DFT results

C18H12Br2O2 (P2_1) / r2SCAN+rVV10 / 2p orbital population per C atom (occupied states) 2.7 / normalized first moment of the occupied C 2p projected density of states about the VBM -5.49 eV / 1s orbital population per H atom (occupied states) 0.7 / normalized first moment of the occupied H 1s projected density of states about the VBM -5.97 eV / 2p orbital population per O atom (occupied states) 4.2 / normalized first moment of the occupied O 2p projected density of states about the VBM -4.71 eV
NaCeRhH6 (F-43m) / r2SCAN / mean Na Bader volume 8.8 Å^3 / mean Ce Bader volume 20.6 Å^3 / mean Rh Bader volume 16.9 Å^3 / mean H Bader volume 8.3 Å^3
AgTcH2Cl8 (P-1) / r2SCAN+rVV10 / energy above the ground-state hull 21 meV/atom / cohesive energy per atom 2.86 eV/atom / density 3.06 g/cc
BiCm3O3 (C2/m) / HSE06 / calculated Eg^dir 0.56 eV
Ca3Mo2Si3O12 (Ia-3d) / r2SCAN+U / C11 269 GPa / C12 83.9 GPa / C44 58.0 GPa
CsCoHfS3 (P21/m) / HSE06 / calculated Eg^dir 1.35 eV / calculated band gap with SOC 1.23 eV
MnSc2Se4 (Fd-3m) / r2SCAN / effective mass of electrons 0.68 m_0
BaRhGa6 (P4/mmm) / r2SCAN / average net Bader charge per Ba atom 1.16 e / average net Bader charge per Rh atom -1.01 e / average net Bader charge per Ga atom -0.03 e